Co(CO)₄* → Co(CO)₃* + CO* on Cl-precovered, Si-terminated CoSi₂(111) (8.1 Cl/nm²), supercell area of 1.12 nm² / r2SCAN+rVV10//rev-vdW-DF2 (remark: the same calculation in rev-vdW-DF2 missed its lab check on clean surfaces' barriers; the surface itself rearranges) / activation barrier from the adsorbed reactant: 1.00 eV / energy of the transition state relative to the gas-phase reactant: 0.60 eV
gas-phase ligand exchange Rh(hfac)(CO)2 + BH3 → RhH(CO)2 + BH2OC(CF3)(CHC(CF3)(O)), hfac: hexafluoroacetylacetonate / r2SCAN-D4//ωB97X-D3(BJ) (remark: not checked against measurements) / reaction enthalpy at 298 K: 14.8 kJ/mol
additional O atom in a-TaB₂, in one cell, at the highest saddle of the easiest endless path, with nearby atoms Ta 1.98, Ta 2.00, Ta 2.04, B 2.07, B 2.10 Å away / r²SCAN (remark: a learned potential made the glass; no mode is imaginary here, as the unstable one also moves the host) / vibrational frequency of O in the fixed host (lowest of three modes): 77 cm⁻¹ / vibrational frequency of O in the fixed host (middle of three modes): 545 cm⁻¹ / vibrational frequency of O in the fixed host (highest of three modes): 681 cm⁻¹
hydroxylated α-Al₂O₃(0001) (15.3 bridging OH/nm²), surface O atom (bonded to H and 2 Al, and to Al of the adsorbate; 0.1 Å above the adsorbate-free surface's top heavy atom) beside the adsorbed product of the step O-H* + O-AlMe(OiPr)* → (O)2Al(OiPr)* + CH4 (earlier: AlMe2(OiPr) monomer binds at O-H and loses Me as CH4), areal coverage of 0.73 per square nanometer / HSE06 ΔSCF on r2SCAN+rVV10 geometries (remark: its lab check passed, but had no case like this; the product may have lower forms) / core-level O 1s binding energy (from the vacuum level of the adsorbate-free surface, calibrated to one measured line): 537.06 eV / core-level O 1s binding-energy shift (relative to the substrate's own line): 2.91 eV
bare Ge(100), with buckled dimers (p(2×2)), band of the torsion of CH3 bonded to N (4 modes per cell) at the reacting site after the step Hf(NEtMe)4 → Hf(NEtMe)3* + NEtMe*, 1.3 nm² cell / r2SCAN+rVV10 (remark: not checked against measurements; the product may have lower forms) / infrared intensity (per cell, field normal to the surface): 1.8 km/mol
cubic boron arsenide, substitutional titanium on the boron site, total spin moment of 0 μB in the +1 charge state and 1 μB in the 0 charge state, with a metastable structure in the 0 charge state / HSE06 (remark: it has rearranged away from the named sites; other motions may carry the capture; such barriers missed their lab check, and real ones can be far lower) / Marcus capture barrier (electron capture at charge +1): 1.34 eV
reactant-side complex (gas-phase protolysis, Mo(NH₂)₂Cl₂ + NH₃ → Mo(NH₂)₃Cl + HCl), spin multiplicity 3 / ωB97M-V//ωB97X-D3(BJ) (remark: not checked against measurements) / enthalpy at 298 K relative to the separated reactants: -125.6 kJ/mol
amorphous indium gallium oxide with an atomic In:Ga ratio of 1:5, O atom (bonded to 3 Ga at 1.90 to 2.10 Å), defect-free, melt-quenched sample 5 / LAK on r2SCAN geometries (remark: such values missed their lab check; a learned potential made the glass) / quadrupole coupling C_Q of ¹⁷O: -3.23 MHz
amorphous indium gallium oxide with an atomic In:Ga ratio of 1:2, In atom (bonded to 5 O; to 6 O without the defect; 2.28 Å from the defect) at an O vacancy (charge +2; the missing O was bonded to 3 In and 1 Ga; nearest metals In at 2.3 Å, In at 2.3 Å, Ga at 2.5 Å, In at 2.9 Å and Ga at 3.6 Å) / HSE06 on r2SCAN geometries (remark: such values missed their lab check, which had only other elements; a learned potential made the glass; includes a lasting rearrangement of the glass) / quadrupole coupling C_Q of ¹¹⁵In: 185 MHz
the reaction Co(acac)2* → Co(acac)* + acac* on Co/Si-terminated CoSi(100) precovered with 1.9 acac per nm², 1.56 nm² cell, acac: acetylacetonate / harmonic transition-state theory on r2SCAN+rVV10//rev-vdW-DF2 (remark: the same calculation in rev-vdW-DF2 missed its lab check on clean surfaces' barriers; the energy of spin polarization is rev-vdW-DF2's; a lower path may have been missed; only an estimate, as no saddle converged; the slab's lower magnetic state isn't used; may be too fast, as any rise to the separated fragments isn't counted; may be off by tenths of an eV, from the treatment of spin; may be bound too weakly, as this method favours another spin) / log10 of the forward rate constant in s⁻¹ (200 °C): -16.4 / log10 of the forward rate constant in s⁻¹ (300 °C): -11.5 / log10 of the forward rate constant in s⁻¹ (400 °C): -8.0
oxygen vacancy near the a-La₂O₃/a-HfO₂ interface, 3.5 Å deep in the a-La₂O₃ layer measured from interface 1, bonded to 4 La / HISS (remark: one site in one model; shallow levels aren't counted; the defect moves or rebonds away from this site; includes a wider rearrangement of the stack; a charge that is stable in HSE06 wasn't tried in r2SCAN; a lower structure may be missing) / stable charge with the Fermi level at the VBM of amorphous La2O3: 2 e / stable charge with the Fermi level at the CBM of amorphous La2O3: -2 e
reaction Cu(iPr-amd)* → Cu* + iPr-amd* on Al-terminated θ-CuAl2(001) precovered with 16.4 H per nm², 1.83 nm² cell, iPr-amd: N,N'-diisopropylacetamidinate / harmonic transition-state theory on rev-vdW-DF2 (remark: this method missed its lab check on clean surfaces' barriers; the surface itself rearranges; the layer rearranges into a higher form than its reference, and a lower one may exist; may include a further rebuilding of the surface; the barrier may be far too high, as the top wasn't joined to the reactant; no saddle, as the path falls straight to the products; may be too fast, as any rise to the separated fragments isn't counted) / log10 of the forward rate constant in s⁻¹ (200 °C): -4.0 / log10 of the forward rate constant in s⁻¹ (300 °C): -1.2 / log10 of the forward rate constant in s⁻¹ (400 °C): 0.7
protonolysis reaction WBr₃I₂(g) + HI(g) → WBr₂I₃(g) + HBr(g) / transition-state theory with Eckart tunneling on r2SCAN-D4//ωB97X-D3(BJ) (remark: the same calculation in ωB97M-V missed its lab check on rates; strong spin-orbit coupling is left out) / log10 of the rate constant in cm³ molecule⁻¹ s⁻¹ (100 °C, high-pressure limit): -15.6 / log10 of the rate constant in cm³ molecule⁻¹ s⁻¹ (200 °C, high-pressure limit): -15.2 / log10 of the rate constant in cm³ molecule⁻¹ s⁻¹ (300 °C, high-pressure limit): -15.0 / log10 of the rate constant in cm³ molecule⁻¹ s⁻¹ (400 °C, high-pressure limit): -14.7
zinc-blende BP in F-43m, La on B's site, charge +1, 1 unpaired electron, La relaxed off the site / PBEsol (partly with r2SCAN force constants) + T-matrix (remark: not checked against measurements; leaves out scattering by the defect's spin or reorientation; rough, as its electronic state depends on the k-points; sensitive to a small gap between the defect's levels) / lowest resonant phonon-scattering frequency (sharp or broad, from the scattering phase shifts): 1.7 THz
α-cristobalite SiO₂(101) with a single-silanol density of 4.9 nm⁻², band of the bend of OH bonded to Hf and Sn (mixed with the Sn-O stretch of OH bonded to Hf and Sn; the lower in wavenumber of 2 such; one mode per cell) at the reacting site after the step Sn-O-H* + HfCl4 → Sn-O-HfCl3* + HCl (earlier: SnCl4 binds at O-H and loses Cl as HCl, then H2O replaces the grafted group's Cl with OH, releasing HCl (three times)), 1.6 nm² surface cell / r2SCAN+rVV10 (remark: the product may have lower forms; less sure, as it couples to atoms that were held) / share of the named motion in the band: 50 %
gas-phase ion-pair formation e⁻ + Ti(OMe)4(NHMe2) → Ti(OMe)3(NHMe2)⁺ + OCH3⁻ + e⁻ / ωB97M-V//ωB97X-D3(BJ) (remark: not checked against measurements) / thermochemical threshold energy at 0 K: 7.18 eV
tetragonal SrTiO₃(001) with a SrO top layer, originally bare, after O-to-F substitution of 9.9 O per nm² at 2 F per replaced O, 1.21 nm² supercell / rev-vdW-DF2//r2SCAN+rVV10 (remark: a rebuilt layer, which a real surface needn't reach) / shift of the vacuum level from the unmodified surface (against the potential deep in the slab): 1.52 eV
6-layer WS₂ in the AbA/BcB/AbA/BcB/CaC/BcB stacking order, anion positions in capital letters, lowest atomic plane first / r2SCAN+rVV10 (remark: not checked against measurements) / share of the conduction band minimum on layer 5 from the bottom: 8 % / share of the conduction band minimum on layer 6 from the bottom: 2 %
orthorhombic MgZnO₂ in Pmc2₁, substitutional boron on the oxygen site, ordered alloy, lattice site 2a, coordination shell Mg ×2, Zn ×2 at avg. 1.98 Å / HSE06 + a hydrogenic model with r2SCAN's band mass (remark: the host's gap may be too narrow) / transition level above valence band (+1/0): 3.78 eV / transition level below conduction band (+1/0): 0.08 eV
adsorbate-free β-Ga₂O₃(010), surface Ga atom (bonded to 3 O, and to O of the adsorbate; 0.1 Å below the adsorbate-free surface's top heavy atom) beside intact adsorbed EtOH, areal coverage of 0.73 per square nanometer / PBEsol ΔSCF on r2SCAN+rVV10 geometries (remark: its lab check passed, but had no case like this; the surface is metastable, as it has a lower form) / core-level Ga 2p3/2 binding-energy shift (relative to the substrate's own line): -0.10 eV
Ir(111) surface with a 1/4 ML (2×2) oxygen overlayer in fcc hollow sites, C atom (bonded to 3 H and N; C-N 1.38 Å; one of 3 alike) of intact adsorbed Al(NMe2)3, areal coverage of 0.98 per square nanometer / r2SCAN ΔSCF on r2SCAN+rVV10 geometries (remark: its lab check passed, but had no case like this) / core-level C 1s binding energy (from the Fermi level, calibrated to one measured line): 284.71 eV
OH-terminated m-HfO₂(1̄11) (terminal OH: 2.3 nm⁻², bridging OH: 2.3 nm⁻²), Br atom (bonded to Hf of the surface; accepting an H bond from O) of reacted SiBr4 (split into Br3Si (on Hf and O) and Br (on Hf)), areal coverage of 0.76 per square nanometer / r2SCAN ΔSCF on r2SCAN+rVV10 geometries (remark: its lab check passed, but had no case like this; other products may be lower) / core-level Br 3d5/2 binding energy (from the vacuum level of the adsorbate-free surface, calibrated to one measured line): 72.99 eV
4H-silicon carbide in P6₃mc, interstitial oxygen atom paired with substitutional sulfur on the carbon site, 4H polytype, charge +1, spin 1/2, on the quasi-cubic site of C, about C1 symmetry, nucleus: C with 4 Si at 1.86 to 1.90 Å, 2.73 Å from the atom with the most spin / r2SCAN on HSE06 geometries (remark: this charge is never the stable one; in a test radical the isotropic part was over 25% off the all-electron value) / isotropic ¹³C hyperfine coupling a: 34.5 MHz / axial ¹³C hyperfine coupling b (A∥ = a + 2b): 6.05 MHz
H-terminated Si(100)-(2×1) (one H per dimer atom), etch step (*Si)2(*SiH)Si• + COF2(g) → (*Si)2(*SiH)SiF + COF(g) (the dangling bond taking F from COF2), cell area 1.18 nm² / transition-state theory on HSE06-D3(BJ)//r2SCAN+rVV10 with a ωB97M-V cluster correction (remark: r2SCAN+rVV10 missed its lab check on barriers; semilocal DFT tends to lower or remove radicals' barriers) / log10 of the rate of crossing the barrier in s⁻¹ (from the gas at 1 Torr, per free site, 25 °C): -18.5 / log10 of the rate of crossing the barrier in s⁻¹ (from the gas at 1 Torr, per free site, 250 °C): -9.3 / log10 of the rate of crossing the barrier in s⁻¹ (from the gas at 1 Torr, per free site, 600 °C): -4.2 / log10 of the rate constant of crossing the barrier in s⁻¹ (from the adsorbed state, 25 °C): -10.8 / log10 of the rate constant of crossing the barrier in s⁻¹ (from the adsorbed state, 250 °C): -0.7
lithium at the coincidence-lattice interface of copper (111) with the nitrogen-terminated (111) face of TiN, one solute atom per 0.66 nm², with TiN strained -2.4% and -2.4% to fit a 4:3 surface-cell match at 30° rotation / r²SCAN (remark: not checked against measurements; an idealized interface, with no sites tried inside the TiN) / free-surface segregation energy from a substitutional site in bulk Cu (negative if bound) (solute on the Cu fracture surface): -0.80 eV
bilayer of H-MoSeTe (Se-Mo-Te from the bottom) on H-MoSeTe (Te-Mo-Se from the bottom) in AbA BaB stacking, anion positions in capital letters, lowest atomic plane first / HSE06 on r2SCAN+rVV10 geometries (remark: not checked against measurements) / valence band maximum relative to the vacuum above (at Γ): -4.555 eV / share of the valence band maximum on layer 1 from the bottom: 50 % / share of the valence band maximum on layer 2 from the bottom: 50 % / conduction band minimum relative to the vacuum above (at K): -3.366 eV / share of the conduction band minimum on layer 1 from the bottom: 50 % / share of the conduction band minimum on layer 2 from the bottom: 50 %
excess Ni atom dissolved in fluorosilicate glass (SiOF) at 7% F, charge state +1, E_F at midgap, averaged over the lowest-energy site of each cell / r²SCAN (remark: not checked against measurements; the glass is a bond-switching model) / solution energy (against bulk Ni): 2.57 eV / solution energy (against a free Ni atom): -2.02 eV
amorphous In-Zn oxide (In:Zn = 2:1), O atom (bonded to 4 In; 3.00 Å from the defect) at interstitial H (charge -1; as a hydroxyl; nearest metals In at 2.6 Å, In at 2.8 Å, In at 2.8 Å, In at 2.8 Å and In at 3.2 Å) / r²SCAN (remark: not checked against measurements; a learned potential made the glass; it may ionize in a larger cell; metals trap two of the electrons, and in HSE06 such forms are almost never as stable as charge +1; includes a lasting rearrangement of the glass; without the cell's charged background, about 0.2 eV higher per unit of positive charge; with the core hole its sign may differ) / initial-state O 1s binding-energy shift (relative to its element's mean in the defect-free film): 0.26 eV / initial-state O 1s binding-energy shift (relative to the same atom without the defect): -0.26 eV
amorphous oxide with a metal composition of In:Ga:Zn = 3:2:1, O atom (of those within 4 Å) whose 1s level changes most at an O vacancy holding one H (charge +1) / HSE06 ΔSCF on r2SCAN geometries (remark: not checked against measurements; a learned potential made the glass; some sites include a lasting rearrangement of the glass) / scatter (1σ) of the core-level O 1s binding-energy shift (over 25 sites): 0.57 eV
rutile germanium dioxide, substitutional gallium on the germanium site paired with substitutional gallium on the germanium site, global-minimum configuration found for each charge state / HSEsol (remark: the supercell may bias an open shell's anisotropy; not checked against measurements) / lowest principal value of the elastic dipole (positive if it expands the crystal) (charge 0): 2.2 eV / middle principal value of the elastic dipole (positive if it expands the crystal) (charge 0): 14.9 eV / highest principal value of the elastic dipole (positive if it expands the crystal) (charge 0): 19.3 eV
B diffusion along the coincident-site Rh(111)/TaN(0001) heterointerface (Ta-terminated, WC-type TaN), near-coincidence 16:13 cell, rotated through 13.9°, TaN layer under 1.5% and 1.5% in-plane strain / r²SCAN (remark: this method missed its lab check; an idealized interface) / energy of the substitutional B above the most stable state of B there: 0.90 eV / energy of the interstitial B above the most stable state of B there: 0.00 eV
Mo2C in Pbcn, ζ-Fe2N-type structure, axes a < c < b, in shear on (100) along [001], other stresses relaxed / RPBE (remark: not checked against measurements) / engineering shear strain at the peak stress: 17.5 %